Computed values

r2SCAN gives NdCrS3 (Pnma) a rms displacement at 298 K (Nd, a) of 0.086 Å, a rms displacement at 298 K (Nd, b) of 0.066 Å, a rms displacement at 298 K (Nd, c) of 0.080 Å, a rms displacement at 298 K (Cr, a) of 0.074 Å, a rms displacement at 298 K (Cr, b) of 0.072 Å and a rms displacement at 298 K (Cr, c) of 0.070 Å.